r²SCAN run on Mg3La4 (space group Cmmm) finished: DOS within ~0.4 eV of EF = 1.339 states/eV per atom
GGA-PBEsol run on TiAl (space group P3m1), Nb substituting for Ti (site 1 of 5), 1 in 20 finished: DOS within ~0.4 eV of EF = 0.874 states/eV per atom
WC run on AlB2-type ZrB2 (space group P6/mmm), Sb substituting for Zr, 12.5% Sb finished: DOS within ~0.4 eV of EF = 0.164 states/eV per atom
GGA-PBEsol run on Ba₂Pt₂InSnGe₄ (space group P4mm) finished: DOS within ~0.4 eV of EF = 0.352 states/eV per atom
LDA run on Ta₂CrSe₄Te₂ (space group P3m1), selenium-site chlorine (Cl_Se) (site 4 of 4), x_Cl = 25% (remark: not the ground state; doubtful) finished: DOS within ~0.4 eV of EF = 0.448 states/eV per atom
optB88-vdW run on Hf₃Zr₃TiN₇ (space group I4mm) finished: DOS within ~0.4 eV of EF = 0.346 states/eV per atom
HSE run on SrMg₄Ge₃ (space group P4/mmm), strontium-site calcium (Ca_Sr), 1-in-4 replacement finished: DOS within ~0.4 eV of EF = 0.119 states/eV per atom
GGA-PBEsol run on VIrCo (space group P6₃/mmc), cobalt-site platinum (Pt_Co), 1-in-12 replacement finished: DOS within ~0.4 eV of EF = 0.766 states/eV per atom
r²SCAN run on Ca₂YAu₂AgIn₃ (space group Cm), calcium-site cadmium (Cd_Ca), 1-in-6 replacement finished: DOS within ~0.4 eV of EF = 0.447 states/eV per atom
HSE run on CaNi₄Si₆ (space group I-42m), silicon-site tin (Sn_Si) (8-fold site), 1-in-18 replacement finished: DOS within ~0.4 eV of EF = 0.259 states/eV per atom
r2SCAN+SOC run on Sr2Pd (space group Pnma), (001) surface, 14.5 Å film finished: DOS within ~0.4 eV of EF = 0.565 states/eV per atom
r²SCAN run on Rh4NiPdZn6 (space group I4/mmm) finished: DOS within ~0.4 eV of EF = 0.522 states/eV per atom, energy of mixing ΔE_mix (reference states: Rh₂PdZn₃ and Rh₂NiZn₃, both in space group P4/mmm) = 10.90 meV/atom
HSE run on Ba₆IrPt₂ (space group R-3), barium-site calcium (Ca_Ba), 1-in-24 replacement finished: DOS within ~0.4 eV of EF = 0.541 states/eV per atom
HSE run on Ni₂PO₅ (space group Fddd), neutral vacant nickel site (Va_Ni), 32 atoms per supercell finished: DOS within ~0.4 eV of EF = 0.017 states/eV per atom, net spin magnetic moment per cell = 0.000 μB, highest spin moment of any atom = 1.745 μB
HSE run on BaZnIn₆ (space group P4/mmm), neutral barium self-interstitial (Baᵢ), 32 atoms per supercell finished: DOS within ~0.4 eV of EF = 0.288 states/eV per atom
r²SCAN run on W₉Sn₂Pt₁₆ (space group Immm), pair in the close arrangement finished: DOS within ~0.4 eV of EF = 0.515 states/eV per atom
GGA-PBEsol run on La₂PtAl₃ (space group R-3m), neutral vacant lanthanum site (Va_La), 24 atoms per supercell finished: DOS within ~0.4 eV of EF = 0.614 states/eV per atom
r2SCAN+SOC run on Pd3Au3Ag (space group P63/m), neutral Au-on-Pd antisite, 28-atom cell (remark: doubtful: the average over energy may be far from the value at the Fermi level itself, and can even change the other way) finished: DOS within ~0.4 eV of EF = 0.497 states/eV per atom
HSE03 run on hexagonal Sb₂Te, tellurium-site selenium (Se_Te) (3-fold site), x_Se = 8.33% (remark: doubtful) finished: DOS within ~0.4 eV of EF = 0.118 states/eV per atom
HSEsol run on Ta8Ir8Al15Pb (space group I4mm) finished: DOS within ~0.4 eV of EF = 0.221 states/eV per atom
LDA (VWN) run on PrNiZn (space group P-62m) finished: DOS within ~0.4 eV of EF = 2.945 states/eV per atom, DOS spin polarization near EF = 73.16 %, highest spin moment of any atom = 1.916 μB
GGA-PBEsol run on BaFeP (space group P4/nmm), neutral vacant iron site (Va_Fe), 24 atoms per supercell finished: DOS within ~0.4 eV of EF = 0.844 states/eV per atom
rVV10 run on 6R-TaSe2 (space group R3m), Sr substituting for Ta (site 1 of 2), 1 in 8 finished: DOS within ~0.4 eV of EF = 0.514 states/eV per atom
SCAN run on Mn₆N (space group C2/m) finished: DOS within ~0.4 eV of EF = 1.107 states/eV per atom